{"compound": "Ni3Ag3Au2In16", "space_group": "I222, #23", "method": "SG4", "DOS near EF (about ±0.4 eV) [states/eV per atom]": 0.424}
{"compound": "NiSeO3", "space_group": "Pnma", "system": "(100) surface, 5.8 Å film", "method": "r²SCAN", "remark": "not the ground state", "largest on-site spin moment [Bohr magnetons]": 1.665}
{"compound": "YScAgCu", "system": "(110) thin film, thickness ≈ 10 Å, Lu substituted for the outermost Y", "method": "MGGAC", "DOS near EF (about ±0.2 eV) [states/eV per atom]": 0.868}
{"compound": "VGaO2", "space_group": "R-3m, #166", "system": "(11-20)-oriented surface, 6.9 Å slab", "method": "PET-MAD-S 1.6 (machine-learned potential)", "surface energy [J/m^2]": 1.52}
{"compound": "Y2Ag2Sn", "space_group": "P4/mbm, #127", "method": "PBEsol", "bulk elastic modulus [GPa]": 79}
{"compound": "TaAs2", "space_group": "I4/mmm", "system": "(101) surface, 9.5 Å film", "method": "r²SCAN", "remark": "doubtful", "DOS near EF (about ±0.2 eV) [states/eV per atom]": 0.401}
{"compound": "Cu10Sn5Te13I2", "space_group": "P1, #1", "system": "well-separated dopants", "method": "HSE12s", "remark": "doubtful: the average over energy may be far from the value at the Fermi level itself, and can even change the other way", "DOS near EF (about ±0.4 eV) [states/eV per atom]": 0.208}
{"compound": "Nb2W3MoC6", "space_group": "Pmm2", "method": "MS1", "DOS near EF (about ±0.4 eV) [states/eV per atom]": 0.449}
{"compound": "MgCd4S3Se2", "space_group": "Cm, #8", "system": "Mn substitutional on Cd (next to 4 Se), 1 out of 12", "method": "HSE06", "calculated width of the largest electronic gap close to EF [eV]": 1.613, "calculated ε(lowest unoccupied) − ε(highest occupied) [eV]": 1.613, "net spin magnetisation per cell [Bohr magnetons]": 5, "largest on-site spin moment [Bohr magnetons]": 4.499}
{"compound": "Zr4RuPd", "space_group": "P4/mmm", "method": "PBEsol+DMFT", "maximum long-time d-shell magnetic moment in the paramagnetic phase [Bohr magnetons]": 0.083, "maximum instantaneous local moment of a d shell [Bohr magnetons]": 1.476}
{"compound": "SrCaZn2O4", "space_group": "Pmn21", "method": "MACE-MPA-0 (machine-learned potential)", "ΔHf [eV per atom]": -2.24}
{"compound": "Ga3TeSeS", "system": "2D slab", "method": "PBEsol", "remark": "doubtful", "ionisation energy [eV]": 5.16}
{"compound": "UCrO4", "space_group": "P21/c, #14", "system": "(001)-oriented surface, 5.3 Å slab", "method": "PBEsol", "largest on-site spin moment [Bohr magnetons]": 2.280}
{"compound": "Pd2TlSe3", "space_group": "P-3m1, #164", "method": "N12", "remark": "doubtful", "calculated ε(lowest unoccupied) − ε(highest occupied) [eV]": 0.160}
{"compound": "CoNi2Al4", "space_group": "R-3m", "system": "Cu substituting for Ni, 1 in 8", "method": "r²SCAN", "ΔE_sub [eV]": 0.98}
{"compound": "Pb3SSe2", "space_group": "C2/c, #15", "system": "Te substitutional on S, 1 out of 6", "method": "HSE06", "remark": "doubtful: it includes the strain energy of another functional's geometry", "ΔE_sub [eV]": 0.32}